Q: What does GFN1-xTB (tight binding) give for W2Mo2Se7Te (space group P3m1) (remark: without LO-TO splitting)?
A: The maximum zone-center phonon frequency (no LO-TO splitting) is 309 cm⁻¹.

Q: What does GGA-PBEsol give for rhombohedral ZnCdGaAl3O8 (space group R3m, rhombohedral) (remark: without LO-TO splitting)?
A: The maximum zone-center phonon frequency (no LO-TO splitting) is 789 cm⁻¹.